Calculated properties

| Formula | Space group | Method | ΔEf [eV/atom] |
|---|---|---|---|
| orthorhombic NbCuK2S4 | Fddd | r2SCAN+rVV10 | -1.22 |